Ti<sub>6</sub>ZnIn in P4/mmm / DFT (r2SCAN) / states at the Fermi level per eV per atom of its element (Ti 3d): 0.97 / states at the Fermi level per eV per atom of its element (Zn 3d): 0.018 / states at the Fermi level per eV per atom of its element (In 5s): 0.008 / states at the Fermi level per eV per atom of its element (In 5p): 0.10
BaAgHgF<sub>6</sub> in P1 / r²SCAN shifted to the HSE06 gap / refractive index at long wavelengths: 1.61 / electronic permittivity: 2.58 / refractive index at 589 nm: 1.63 / birefringence at long wavelengths: 0.135 / birefringence at 589 nm: 0.155 / Abbe number: 30
YSc<sub>2</sub>Te<sub>4</sub> in C2/m / r²SCAN+rVV10 / interband ε2 (3 eV): 6.9 / interband ε2 (5 eV): 7.4
BaInSi in Imma / DFT (r2SCAN) / mean Bader charge (Ba): 1.15 e / mean Bader charge (In): -0.38 e / mean Bader charge (Si): -0.77 e
TmPtGe<sub>2</sub> in Immm / DFT (r2SCAN) / electrons per atom (filled shells, Ge 4p): 2.9 / band centre from the Fermi level (filled shells, Ge 4p): -3.93 eV
SrCa<sub>2</sub>IrO<sub>5</sub> in Immm / DFT (r2SCAN) / bulk modulus: 139 GPa
YPt<sub>5</sub>Ge<sub>2</sub> in Immm / DFT (r2SCAN) / plasma frequency: 3.57 eV / rms Fermi velocity: 4.09 ×10⁵ m/s / resistivity times mean free path: 18.1 ×10⁻¹⁶ Ω m² / lowest plasma frequency: 3.22 eV / highest plasma frequency: 3.76 eV / resistivity times mean free path along best axis: 13.8 ×10⁻¹⁶ Ω m²
CaFe<sub>3</sub>Si<sub>2</sub> in P6<sub>3</sub>/mmc / DFT (r2SCAN) (remark: metallic, and in good metals electrons carry most of the heat) / bulk over shear modulus: 1.54 / longitudinal sound speed: 6.21 km/s / transverse sound speed: 3.66 km/s / mean sound speed: 4.06 km/s / Debye temperature: 482 K / minimum lattice thermal conductivity: 1.2 W/(m K)
TiCo<sub>4</sub>Ga in F-43m / DFT (r2SCAN) / absorption of a small sphere in water (400 to 700 nm): 12 μm²/μm³ / absorption of a small sphere in water (700 to 1350 nm): 3.5 μm²/μm³
CuNiS<sub>4</sub> in C2/c / r²SCAN+rVV10 / net magnetic moment: 0.14 μB per atom
Cs<sub>4</sub>Tl<sub>2</sub>O in R-3m / DFT (r2SCAN) / volume: 41.5 Å³ per atom
SrCaY2 in P4mm / DFT (r2SCAN) / interband ε2 (0.5 eV): 54 / interband ε2 (0.75 eV): 42 / interband ε2 (1 eV): 35 / interband ε2 (1.25 eV): 28 / interband ε2 (1.5 eV): 21 / interband ε2 (2 eV): 11
K<sub>2</sub>Hg<sub>7</sub> in P-3m1 / DFT (r2SCAN) / calculated band gap: 0.00 eV
Ag<sub>2</sub>SnTeO<sub>6</sub> in C2/m, Mössbauer signal from 119Sn nuclei / DFT (r2SCAN) / isomer shift against CaSnO3 or SnO2 (Sn): 0.07 mm/s / quadrupole splitting (Sn): 0.06 mm/s / field gradient Vzz (Sn): -0.70 ×10²¹ V/m² / field gradient's asymmetry (Sn): 0.81
SrPdAl in Pbcm / DFT (r2SCAN) / width of hyperbolic range: 0.00 eV / mean interband ε2 from 800 to 2500 nm: 31
K2ZnCl4 in Pna21 / r²SCAN+rVV10 / electron density of states mass: 0.45 m_e / effective density of conduction states at 300 K: 7.7e+18 per cm³ / distance to the next conduction band: 0.76 eV / hole mass: 1.5 m_e / hole density of states mass: 3.0 m_e / effective density of valence states at 300 K: 1.3e+20 per cm³
Ca2AgTeO6 in P1 / DFT (r2SCAN) / elastic constant (C11): 197 GPa / elastic constant (C12): 97.9 GPa / elastic constant (C13): 94.1 GPa / elastic constant (C22): 155 GPa / elastic constant (C23): 72.0 GPa / elastic constant (C33): 130 GPa
YPd2Ga in Pnma / DFT (r2SCAN) / field gradient Vzz (Y): 4.06 ×10²¹ V/m² / field gradient's asymmetry (Y): 0.69 / field gradient Vzz (Pd): -5.93 ×10²¹ V/m² / field gradient's asymmetry (Pd): 0.82 / quadrupole coupling size (Pd): 94.7 MHz / highest NQR line (Pd): 25.8 MHz
Li2TiVO4 in P2/m / r²SCAN+U shifted to the HSE06 gap / refractive index at long wavelengths: 2.70 / electronic permittivity: 7.27 / refractive index at 589 nm: 3.05 / birefringence at long wavelengths: 1.180 / birefringence at 589 nm: 1.709 / onset of direct absorption at 1 per μm: 1.26 eV
Y<sub>2</sub>NiGe<sub>4</sub> in Amm2 / DFT (r2SCAN) / resistivity times mean free path along worst axis: 34.8 ×10⁻¹⁶ Ω m²
BaZrTe3 in Pnma / r²SCAN shifted to the HSE06 gap + spin-orbit coupling / refractive index at 589 nm (along a): 3.33 / refractive index at 589 nm (along b): 3.99 / refractive index at 589 nm (along c): 3.59
CaCuScS<sub>3</sub> in P2<sub>1</sub>/m / DFT (r2SCAN) / bulk modulus: 68 GPa
Ba<sub>2</sub>PdIrO<sub>6</sub> in C2/m / DFT (r2SCAN) / formation energy: -1.70 eV per atom
orthorhombic Sn$_{6}$Fe$_{6}$Ho in Immm / DFT (r2SCAN) / nearest neighbours (Fe–Sn): 2.69 Å / nearest neighbours (Ho–Sn): 3.00 Å
C14H13CoNO7 in P-1 / hybrid DFT (HSE06) / calculated band gap: 3.06 eV
ThCoSiC in P4/nmm / DFT (r2SCAN) / band centre from the Fermi level (filled shells, Si 3p): -3.99 eV / electrons per atom (filled shells, C 2p): 3.2 / band centre from the Fermi level (filled shells, C 2p): -2.55 eV
CaTiF<sub>6</sub> in Fm-3m / DFT (r2SCAN) / elastic constant (C11): 168 GPa / elastic constant (C12): 11.7 GPa / elastic constant (C44): 9.5 GPa
Th5GeSb4 in I4/m / r²SCAN+rVV10 / unscreened plasma energy of free electrons: 4.04 eV / least unscreened plasma energy over polarisations: 3.90 eV / lowest plasmon: 1.22 eV / width of clear window above plasmon: 0.00 eV / sunlight absorbed by an opaque piece: 57 % / daylight through a 10 nm film: 41 %
Rh<sub>2</sub>O<sub>2</sub>F<sub>3</sub> in C2/c / DFT (r2SCAN) / mean Bader charge (Rh): 1.71 e / mean Bader charge (O): -0.81 e / mean Bader charge (F): -0.60 e
KCu<sub>2</sub>MoBr<sub>8</sub> in P-1 / r²SCAN+U+rVV10 shifted to the HSE06 gap / refractive index at 589 nm (at 24° from b): 1.79 / refractive index at 589 nm (at 26° from a): 1.99 / refractive index at 589 nm (at 42° from c): 2.44
Cr<sub>2</sub>MoSiO<sub>6</sub> in P1 / r²SCAN+U / site moments (Mo): -1.61 μB
Nb<sub>2</sub>WMn in Fm-3m / DFT (r2SCAN) / reflectance (450 nm): 56 % / reflectance (550 nm): 64 % / reflectance (633 nm): 67 % / reflectance (650 nm): 67 %